Simulation summary

| crystal | space group | functional | AFQMC correction to E_coh [eV per atom] |
|---|---|---|---|
| AlNbO4 | C2/m | AFQMC on cohesion (against r2SCAN) | 0.04 |
| Cu2ZnCl4 | I-42m | AFQMC on cohesion (against r2SCAN) | 0.02 |
| chalcopyrite CuAlS2 | I-42d | AFQMC on cohesion (against r2SCAN) | 0.02 |
| Mg5SeS4 | R-3m | AFQMC on cohesion (against r2SCAN) | 0.02 |